Relaxed structures from a DFT study of Co on Ge's site at the Lomer edge dislocation in Ge (Fd-3m)

They can include metastable forms and reference structures, such as a clean host or a free molecule. Learned potentials proposed many of the starting structures, and made any amorphous part.

The defect in the dipole's cell (CoGe559, charge -1, net moment 2 μB), relaxed in r2SCAN:
560
Lattice="19.962 -20.1924 -2.0262 19.9653 20.1924 1.9898 0 0 16.0607" pbc="T T T"
Ge 20.048 -18.036 -0.019
Ge 18.169 -16.551 -0.019
Ge 22.152 -16.589 -0.022
Ge 20.493 -12.268 -0.021
Ge 24.503 -12.264 -0.025
Ge 16.59 -12.211 -0.015
Ge 12.658 -12.089 -0.012
Ge 10.644 -10.766 -0.009
Ge 14.664 -10.766 -0.013
Ge 18.562 -10.79 -0.018
Ge 22.5 -10.813 -0.024
Ge 26.569 -10.835 -0.024
Ge 8.646 -6.774 -0.007
Ge 12.643 -6.772 -0.011
Ge 16.522 -6.607 -0.015
Ge 20.409 -6.477 -0.02
Ge 24.465 -6.42 -0.035
Ge 28.524 -6.288 -0.038
Ge 32.649 -6.299 -0.028
Ge 10.644 -5.476 -0.009
Ge 6.782 -5.267 -0.006
Ge 14.509 -5.266 -0.011
Ge 18.362 -5.055 -0.016
Ge 22.355 -5.02 -0.005
Ge 34.814 -4.957 -0.029
Ge 30.593 -4.775 -0.009
Ge 9.398 -1.312 -0.009
Ge 11.89 -1.312 -0.009
Ge 5.636 -0.822 -0.004
Ge 15.651 -0.82 -0.016
Ge 1.605 -0.747 -0.002
Ge 19.684 -0.741 -0.014
Ge 23.699 -0.714 0.024
Ge 37.493 -0.693 -0.036
Ge 27.808 -0.584 0.015
Ge 33.389 -0.562 -0.025
Ge 26.408 -4.877 0.09
Ge 19.683 -19.444 1.989
Ge 22.336 -15.154 1.986
Ge 18.357 -15.133 1.989
Ge 20.394 -13.696 1.986
Ge 24.425 -13.732 1.982
Ge 16.519 -13.583 1.992
Ge 10.644 -9.429 1.998
Ge 14.664 -9.425 1.994
Ge 18.566 -9.394 1.989
Ge 22.511 -9.354 1.981
Ge 26.572 -9.323 1.98
Ge 30.599 -9.325 1.978
Ge 8.63 -8.106 2.001
Ge 12.658 -8.104 1.997
Ge 16.591 -7.979 1.993
Ge 20.495 -7.911 1.985
Ge 24.504 -7.891 1.976
Ge 28.585 -7.802 1.977
Ge 10.644 -4.174 1.999
Ge 6.87 -3.905 2.001
Ge 14.42 -3.904 1.996
Ge 18.174 -3.635 1.988
Ge 22.193 -3.544 1.981
Co 26.265 -3.475 1.979
Ge 34.96 -3.491 1.977
Ge 30.59 -3.204 1.981
Ge 8.871 -2.6 1.999
Ge 12.416 -2.601 1.998
Ge 5.192 -2.22 2.004
Ge 16.098 -2.218 1.992
Ge 20.057 -2.155 1.989
Ge 24.207 -2.158 1.985
Ge 28.167 -2.085 1.998
Ge 37.154 -2.113 1.972
Ge 32.981 -1.985 1.977
Ge 8.274 1.973 2.001
Ge 13.013 1.972 1.994
Ge 4.105 2.114 2.005
Ge 17.182 2.113 1.991
Ge 21.198 2.153 1.988
Ge 25.151 2.207 1.987
Ge 36.062 2.217 1.973
Ge 28.836 2.596 1.981
Ge 32.381 2.595 1.98
Ge 10.643 3.242 1.998
Ge 6.302 3.499 2.001
Ge 14.985 3.495 1.995
Ge 19.099 3.601 1.992
Ge 23.082 3.634 1.989
Ge 26.83 3.895 1.985
Ge 34.383 3.901 1.977
Ge 30.609 4.171 1.981
Ge 8.618 7.835 1.998
Ge 12.668 7.83 1.997
Ge 16.749 7.922 1.994
Ge 20.762 7.918 1.989
Ge 24.665 7.976 1.985
Ge 28.595 8.102 1.983
Ge 10.645 9.342 1.999
Ge 14.681 9.347 1.996
Ge 18.752 9.369 1.993
Ge 22.692 9.396 1.987
Ge 26.59 9.423 1.985
Ge 24.736 13.582 1.985
Ge 16.826 13.741 1.994
Ge 20.859 13.7 1.99
Ge 22.898 15.133 1.988
Ge 18.919 15.158 1.991
Ge 26.425 -4.87 3.875
Ge 23.7 -0.713 3.941
Ge 20.048 -18.036 3.997
Ge 18.17 -16.55 3.996
Ge 22.152 -16.589 3.993
Ge 20.493 -12.268 3.993
Ge 24.503 -12.263 3.989
Ge 16.59 -12.211 3.999
Ge 12.658 -12.089 4.003
Ge 10.645 -10.766 4.007
Ge 14.664 -10.766 4.002
Ge 18.562 -10.791 3.996
Ge 22.501 -10.812 3.987
Ge 26.569 -10.836 3.983
Ge 8.647 -6.775 4.009
Ge 12.643 -6.773 4.004
Ge 16.522 -6.608 4
Ge 20.41 -6.477 3.987
Ge 24.468 -6.408 3.978
Ge 28.534 -6.29 3.996
Ge 32.652 -6.3 3.984
Ge 10.644 -5.477 4.006
Ge 6.782 -5.267 4.009
Ge 14.51 -5.266 4.003
Ge 18.362 -5.055 3.995
Ge 22.354 -5.016 3.971
Ge 34.816 -4.957 3.981
Ge 30.598 -4.774 3.969
Ge 9.398 -1.311 4.006
Ge 11.89 -1.312 4.005
Ge 5.636 -0.822 4.011
Ge 15.652 -0.82 3.999
Ge 1.605 -0.747 4.013
Ge 19.687 -0.741 3.991
Ge 37.493 -0.693 3.979
Ge 27.819 -0.571 3.956
Ge 33.39 -0.561 3.978
Ge 7.864 0.556 4.009
Ge 13.423 0.556 4.002
Ge 3.76 0.695 4.013
Ge 17.53 0.694 3.998
Ge 21.574 0.754 4
Ge 25.587 0.801 3.993
Ge 35.614 0.821 3.982
Ge 29.355 1.303 3.988
Ge 31.85 1.304 3.985
Ge 10.643 4.78 4.005
Ge 6.436 4.963 4.008
Ge 14.852 4.958 4.002
Ge 18.914 5.035 3.998
Ge 22.895 5.053 3.995
Ge 26.746 5.261 3.99
Ge 34.473 5.264 3.984
Ge 30.609 5.474 3.987
Ge 8.592 6.315 4.006
Ge 12.696 6.31 4.004
Ge 16.825 6.455 4.002
Ge 20.858 6.49 3.998
Ge 24.734 6.604 3.993
Ge 28.611 6.77 3.991
Ge 32.608 6.771 3.986
Ge 18.752 10.823 4
Ge 22.693 10.792 3.994
Ge 26.591 10.764 3.992
Ge 14.679 10.853 4.003
Ge 24.666 12.211 3.993
Ge 16.751 12.274 4.001
Ge 20.764 12.271 3.997
Ge 12.667 12.371 4.004
Ge 19.106 16.593 3.999
Ge 23.085 16.551 3.996
Ge 21.208 18.037 3.996
Ge 19.682 -19.444 6.004
Ge 22.336 -15.155 6.001
Ge 18.357 -15.133 6.004
Ge 20.394 -13.696 6
Ge 24.425 -13.733 5.996
Ge 16.519 -13.583 6.007
Ge 10.644 -9.43 6.014
Ge 14.663 -9.427 6.01
Ge 18.566 -9.394 6.003
Ge 22.508 -9.358 5.993
Ge 26.572 -9.333 5.993
Ge 30.607 -9.335 5.997
Ge 8.631 -8.106 6.017
Ge 12.658 -8.105 6.013
Ge 16.591 -7.98 6.008
Ge 20.495 -7.91 5.995
Ge 24.507 -7.9 5.98
Ge 28.589 -7.823 5.986
Ge 10.644 -4.174 6.013
Ge 6.869 -3.905 6.016
Ge 14.421 -3.903 6.011
Ge 18.176 -3.636 6.001
Ge 22.168 -3.593 5.987
Ge 26.267 -3.51 5.96
Ge 34.945 -3.493 5.989
Ge 30.594 -3.24 5.982
Ge 8.871 -2.6 6.014
Ge 12.417 -2.601 6.013
Ge 5.191 -2.22 6.019
Ge 16.1 -2.218 6.006
Ge 20.058 -2.152 5.999
Ge 24.083 -2.096 5.976
Ge 37.144 -2.112 5.987
Ge 28.221 -1.962 5.987
Ge 32.968 -1.973 5.988
Ge 8.274 1.973 6.016
Ge 13.014 1.972 6.01
Ge 4.106 2.114 6.02
Ge 17.183 2.112 6.005
Ge 21.196 2.158 6.001
Ge 25.151 2.211 5.992
Ge 36.063 2.218 5.988
Ge 28.837 2.599 5.993
Ge 32.381 2.595 5.991
Ge 10.643 3.243 6.013
Ge 6.303 3.499 6.015
Ge 14.985 3.495 6.01
Ge 19.096 3.605 6.009
Ge 23.081 3.636 6.005
Ge 26.832 3.897 5.997
Ge 34.383 3.902 5.992
Ge 30.611 4.173 5.995
Ge 8.619 7.835 6.013
Ge 12.668 7.83 6.011
Ge 16.749 7.922 6.009
Ge 20.762 7.919 6.004
Ge 24.665 7.977 6
Ge 28.595 8.101 5.997
Ge 10.645 9.342 6.011
Ge 14.681 9.347 6.01
Ge 18.752 9.37 6.008
Ge 22.692 9.397 6.002
Ge 26.591 9.423 6.001
Ge 24.736 13.582 6.001
Ge 16.827 13.741 6.01
Ge 20.86 13.7 6.006
Ge 22.899 15.133 6.003
Ge 18.919 15.158 6.006
Ge 20.047 -18.036 8.012
Ge 18.169 -16.551 8.011
Ge 22.152 -16.59 8.008
Ge 20.492 -12.269 8.008
Ge 24.502 -12.267 8.005
Ge 16.59 -12.211 8.015
Ge 12.657 -12.092 8.021
Ge 10.644 -10.768 8.023
Ge 14.663 -10.768 8.019
Ge 18.562 -10.79 8.011
Ge 22.501 -10.814 8.002
Ge 26.569 -10.84 8
Ge 8.646 -6.774 8.024
Ge 12.642 -6.773 8.019
Ge 16.521 -6.607 8.015
Ge 20.402 -6.486 8.005
Ge 24.434 -6.445 7.996
Ge 28.553 -6.307 7.997
Ge 32.653 -6.305 7.999
Ge 10.643 -5.476 8.021
Ge 6.781 -5.267 8.024
Ge 14.508 -5.266 8.018
Ge 18.36 -5.054 8.01
Ge 22.342 -5.024 8
Ge 34.813 -4.956 7.997
Ge 26.402 -4.943 7.992
Ge 30.601 -4.77 7.995
Ge 9.398 -1.311 8.021
Ge 11.891 -1.312 8.021
Ge 5.635 -0.822 8.026
Ge 15.653 -0.821 8.014
Ge 1.603 -0.747 8.028
Ge 19.688 -0.748 8.008
Ge 23.726 -0.698 7.996
Ge 37.491 -0.693 7.994
Ge 27.827 -0.556 8
Ge 33.385 -0.558 7.996
Ge 7.864 0.556 8.024
Ge 13.424 0.555 8.017
Ge 3.76 0.694 8.027
Ge 17.532 0.694 8.013
Ge 21.573 0.75 8.008
Ge 25.6 0.824 8.007
Ge 35.614 0.822 7.996
Ge 29.36 1.312 8.002
Ge 31.853 1.311 8.002
Ge 10.643 4.779 8.021
Ge 6.436 4.962 8.023
Ge 14.853 4.958 8.018
Ge 18.914 5.037 8.015
Ge 22.895 5.055 8.01
Ge 26.745 5.261 8.004
Ge 34.473 5.264 7.999
Ge 30.611 5.474 8.002
Ge 8.593 6.313 8.02
Ge 12.696 6.31 8.019
Ge 16.824 6.456 8.018
Ge 20.858 6.491 8.014
Ge 24.734 6.606 8.008
Ge 28.612 6.769 8.006
Ge 32.609 6.772 8.001
Ge 18.753 10.822 8.016
Ge 22.694 10.792 8.01
Ge 26.591 10.764 8.008
Ge 14.68 10.852 8.018
Ge 24.666 12.21 8.009
Ge 16.752 12.273 8.016
Ge 20.764 12.271 8.012
Ge 12.668 12.37 8.015
Ge 19.099 16.593 8.014
Ge 23.082 16.552 8.011
Ge 21.205 18.037 8.011
Ge 19.681 -19.445 10.02
Ge 22.335 -15.156 10.016
Ge 18.356 -15.134 10.019
Ge 20.393 -13.698 10.015
Ge 24.424 -13.735 10.012
Ge 16.519 -13.583 10.023
Ge 10.644 -9.429 10.029
Ge 14.663 -9.425 10.025
Ge 18.565 -9.395 10.02
Ge 22.504 -9.363 10.011
Ge 26.571 -9.338 10.01
Ge 30.605 -9.333 10.009
Ge 8.63 -8.106 10.031
Ge 12.658 -8.104 10.027
Ge 16.59 -7.978 10.023
Ge 20.492 -7.913 10.016
Ge 24.503 -7.91 10.008
Ge 28.582 -7.819 10.01
Ge 10.644 -4.174 10.029
Ge 6.869 -3.904 10.031
Ge 14.421 -3.904 10.026
Ge 18.175 -3.638 10.019
Ge 22.16 -3.599 10.014
Ge 26.266 -3.496 10.009
Ge 34.944 -3.495 10.007
Ge 30.6 -3.242 10.01
Ge 8.871 -2.599 10.029
Ge 12.417 -2.601 10.028
Ge 5.19 -2.22 10.034
Ge 16.1 -2.218 10.023
Ge 20.054 -2.152 10.019
Ge 24.073 -2.104 10.014
Ge 37.144 -2.111 10.002
Ge 28.231 -1.965 10.014
Ge 32.97 -1.971 10.007
Ge 8.274 1.972 10.031
Ge 13.015 1.971 10.025
Ge 4.105 2.113 10.035
Ge 17.185 2.11 10.021
Ge 21.204 2.153 10.017
Ge 25.154 2.216 10.016
Ge 36.062 2.218 10.003
Ge 28.838 2.601 10.01
Ge 32.382 2.598 10.011
Ge 10.644 3.241 10.028
Ge 6.302 3.498 10.03
Ge 14.987 3.494 10.025
Ge 19.1 3.601 10.022
Ge 23.083 3.639 10.02
Ge 26.834 3.902 10.015
Ge 34.384 3.903 10.008
Ge 30.611 4.175 10.012
Ge 8.619 7.832 10.028
Ge 12.67 7.827 10.029
Ge 16.748 7.923 10.025
Ge 20.762 7.919 10.02
Ge 24.666 7.977 10.017
Ge 28.595 8.099 10.014
Ge 10.647 9.336 10.028
Ge 14.68 9.347 10.025
Ge 18.752 9.369 10.023
Ge 22.693 9.396 10.018
Ge 26.591 9.422 10.017
Ge 24.735 13.582 10.016
Ge 16.825 13.741 10.024
Ge 20.858 13.7 10.02
Ge 22.898 15.133 10.018
Ge 18.917 15.158 10.021
Ge 20.048 -18.036 12.027
Ge 18.169 -16.551 12.027
Ge 22.152 -16.59 12.024
Ge 20.491 -12.271 12.023
Ge 24.502 -12.267 12.02
Ge 16.59 -12.21 12.031
Ge 12.658 -12.089 12.035
Ge 10.644 -10.766 12.037
Ge 14.664 -10.766 12.032
Ge 18.562 -10.79 12.028
Ge 22.498 -10.818 12.019
Ge 26.569 -10.841 12.02
Ge 8.646 -6.774 12.039
Ge 12.642 -6.772 12.034
Ge 16.522 -6.607 12.031
Ge 20.402 -6.486 12.025
Ge 24.433 -6.448 12.02
Ge 28.552 -6.307 12.023
Ge 32.652 -6.305 12.018
Ge 10.643 -5.476 12.037
Ge 6.781 -5.267 12.039
Ge 14.508 -5.266 12.034
Ge 18.36 -5.054 12.029
Ge 22.342 -5.025 12.028
Ge 34.812 -4.956 12.016
Ge 26.4 -4.945 12.026
Ge 30.6 -4.77 12.024
Ge 9.398 -1.311 12.037
Ge 11.891 -1.312 12.036
Ge 5.635 -0.822 12.042
Ge 15.653 -0.821 12.03
Ge 1.603 -0.747 12.044
Ge 19.688 -0.748 12.03
Ge 23.725 -0.7 12.032
Ge 37.491 -0.694 12.01
Ge 27.824 -0.558 12.029
Ge 33.385 -0.559 12.017
Ge 7.864 0.556 12.039
Ge 13.424 0.555 12.033
Ge 3.759 0.694 12.043
Ge 17.531 0.694 12.03
Ge 21.573 0.749 12.028
Ge 25.599 0.822 12.027
Ge 35.613 0.821 12.012
Ge 29.36 1.31 12.019
Ge 31.853 1.31 12.019
Ge 10.644 4.777 12.035
Ge 6.435 4.96 12.038
Ge 14.854 4.955 12.033
Ge 18.914 5.036 12.028
Ge 22.895 5.055 12.027
Ge 26.745 5.259 12.025
Ge 34.474 5.264 12.017
Ge 30.608 5.47 12.023
Ge 8.593 6.311 12.036
Ge 12.698 6.306 12.034
Ge 16.824 6.455 12.031
Ge 20.858 6.491 12.028
Ge 24.735 6.604 12.026
Ge 28.612 6.768 12.024
Ge 32.608 6.77 12.02
Ge 18.752 10.823 12.031
Ge 22.693 10.792 12.025
Ge 26.591 10.764 12.023
Ge 14.679 10.851 12.033
Ge 24.666 12.21 12.023
Ge 16.75 12.274 12.032
Ge 20.763 12.271 12.027
Ge 12.667 12.37 12.035
Ge 19.098 16.593 12.029
Ge 23.082 16.551 12.026
Ge 21.204 18.037 12.026
Ge 19.683 -19.445 14.035
Ge 22.335 -15.155 14.031
Ge 18.356 -15.133 14.035
Ge 20.394 -13.697 14.032
Ge 24.425 -13.733 14.029
Ge 16.519 -13.583 14.038
Ge 10.644 -9.429 14.044
Ge 14.663 -9.425 14.04
Ge 18.566 -9.394 14.036
Ge 22.505 -9.364 14.025
Ge 26.571 -9.334 14.025
Ge 30.606 -9.335 14.021
Ge 8.63 -8.106 14.047
Ge 12.658 -8.104 14.042
Ge 16.59 -7.979 14.039
Ge 20.495 -7.912 14.036
Ge 24.5 -7.909 14.033
Ge 28.588 -7.822 14.034
Ge 10.644 -4.174 14.044
Ge 6.869 -3.905 14.046
Ge 14.421 -3.903 14.042
Ge 18.176 -3.636 14.036
Ge 22.167 -3.595 14.039
Ge 34.944 -3.493 14.024
Ge 30.593 -3.241 14.039
Ge 8.871 -2.6 14.044
Ge 12.417 -2.601 14.044
Ge 5.191 -2.22 14.049
Ge 16.1 -2.218 14.039
Ge 20.058 -2.152 14.04
Ge 37.144 -2.112 14.018
Ge 28.217 -1.968 14.043
Ge 32.967 -1.974 14.025
Ge 8.274 1.972 14.047
Ge 13.014 1.971 14.04
Ge 17.182 2.111 14.038
Ge 21.196 2.157 14.034
Ge 25.149 2.209 14.04
Ge 36.062 2.217 14.02
Ge 28.836 2.59 14.03
Ge 32.381 2.592 14.032
Ge 10.643 3.241 14.043
Ge 6.302 3.498 14.046
Ge 14.985 3.494 14.041
Ge 19.095 3.603 14.035
Ge 23.081 3.636 14.035
Ge 26.833 3.894 14.034
Ge 34.382 3.901 14.024
Ge 30.609 4.168 14.033
Ge 8.619 7.831 14.043
Ge 12.67 7.826 14.04
Ge 16.749 7.921 14.039
Ge 20.762 7.918 14.035
Ge 24.665 7.977 14.032
Ge 28.595 8.102 14.03
Ge 10.647 9.336 14.042
Ge 14.681 9.346 14.041
Ge 18.752 9.369 14.038
Ge 22.692 9.396 14.033
Ge 26.59 9.423 14.031
Ge 24.735 13.582 14.031
Ge 16.825 13.741 14.04
Ge 20.858 13.7 14.036
Ge 22.897 15.133 14.033
Ge 18.917 15.158 14.036
Ge 26.264 -3.519 14.059
Ge 24.084 -2.099 14.053
Ge 4.105 2.113 14.05
Ge 13.422 0.556 16.048
Ge 17.528 0.694 16.045
Ge 21.573 0.753 16.037
Ge 25.586 0.8 16.044
Ge 35.614 0.82 16.026
Ge 29.35 1.293 16.041
Ge 31.848 1.3 16.038
Ge 14.852 4.958 16.048
Ge 18.914 5.035 16.045
Ge 22.895 5.053 16.042
Ge 26.746 5.26 16.039
Ge 34.474 5.264 16.031
Ge 30.609 5.474 16.036
Ge 12.695 6.31 16.05
Ge 16.824 6.454 16.047
Ge 20.858 6.49 16.043
Ge 24.734 6.604 16.039
Ge 28.61 6.769 16.037
Ge 32.608 6.772 16.032
Ge 18.752 10.822 16.045
Ge 22.693 10.792 16.04
Ge 26.591 10.764 16.038
Ge 14.68 10.852 16.048
Ge 24.666 12.211 16.039
Ge 16.751 12.273 16.047
Ge 20.763 12.271 16.042
Ge 19.099 16.593 16.044
Ge 23.082 16.551 16.041
Ge 21.204 18.037 16.041
Ge 7.864 0.556 16.055
Ge 3.76 0.694 16.058
Ge 10.643 4.779 16.05
Ge 6.436 4.962 16.053
Ge 8.593 6.313 16.052
Ge 12.667 12.37 16.054
